DFT results

- Au6BaSr2 (space group P6/mmm): r2SCAN position of the reflectivity dip 420 nm, reflectance at the dip 29 %
- Ag3Ca2Rh (space group R-3m): r2SCAN electric field gradient V_zz at Ag -12.4 ×10²¹ V/m², (V_xx − V_yy)/V_zz at the Ag site 0.20
- benitoite-type BaO9Si3Sn: r2SCAN band gap pressure coefficient 57.1 meV/GPa, calculated dE_g/d ln V -6.79 eV, calculated dE_g^dir/d ln V -6.84 eV, hydrostatic bulk modulus 119 GPa
- Ba3Cr2MoO9 (space group P63/mmc): r2SCAN+U m*_DOS (electrons) 5.1 m₀, effective density of states at the conduction band edge at 300 K 2.9e+20 cm^-3, E(next same-spin CB) − E(lowest CB) 0.00 eV, hole mass 8.4 m₀, valence band DOS mass 11 m₀, effective DOS N_v (T = 300 K) 8.6e+20 cm^-3
- Nb2S2Se4Ta (space group Cm): r2SCAN+rVV10 Ta 5d electron count per atom (filled states) 3.7, Nb 4d electron count per atom (filled states) 4.1, barycentre of the filled part of the Nb 4d band referenced to the Fermi energy -2.63 eV, Se 4p electron count per atom (filled states) 4.3, barycentre of the filled part of the Se 4p band referenced to the Fermi energy -2.72 eV, S 3p electron count per atom (filled states) 4.4
- GaSb5Sn4 (space group R3m): r2SCAN+rVV10 crystal density 5.10 g/cm3
- TlZrF5 (space group P21/c): r2SCAN stiffness matrix element C11 52.5 GPa, stiffness matrix element C12 25.4 GPa, stiffness matrix element C13 44.9 GPa, stiffness matrix element C22 114 GPa, stiffness matrix element C23 39.5 GPa, stiffness matrix element C33 95.9 GPa
- Cl6Cs2NiRb (space group Fm-3m): r2SCAN+U+rVV10 calculated bandgap 0.00 eV
- ScHf2TiN4 (space group P2/m): r2SCAN average Bader volume per Sc atom 8.6 Å³, average Bader volume per Hf atom 10.7 Å³, average Bader volume per Ti atom 8.7 Å³, average Bader volume per N atom 12.4 Å³
- GaRhSr2 (space group R3m): r2SCAN+rVV10 real part of the dielectric function at 633 nm -3.6, imaginary part of the relative permittivity at 633 nm 10
- ordered HfGa0.5Al1.5 (space group R-3m): r2SCAN density of states at the Fermi level with spin-orbit coupling 0.24 per eV per atom
- B3LaO10Yb4 (space group Cm): r2SCAN volume 13.0 Å³ per atom